First-principles data

harmonic transition-state theory on rev-vdW-DF2 gives the reaction acac* + NH3* → Hacac* + NH2* on Ni(111) (Hacac: acetylacetone (enol), acac: acetylacetonate) (remark: this method missed its lab check on barriers) a log10(kf/s⁻¹) at 200 °C, per site at unit coverages of 3.1, a log10(kf/s⁻¹) at 300 °C, per site at unit coverages of 4.7, a log10(kf/s⁻¹) at 400 °C, per site at unit coverages of 5.8 and a log₁₀(k_−1/s⁻¹), reverse step, per site with θ = 1 for each reacting adsorbate, T = 300 °C of 9.4.